formula; space group; functional; calculated smallest direct band-gap energy Eg,dir [eV]; calculated band gap with SOC [eV]; calculated minimum direct band gap with spin-orbit coupling [eV]
barium silver selenide BaAg6Se4; I4/mmm, No. 139; HSE; 0.23; 0.13; 0.14